HfMoN2 (space group P4/mmm), on the lattice of TiMoN2 by optB88-vdW -> calculated band gap E_g 0.0 eV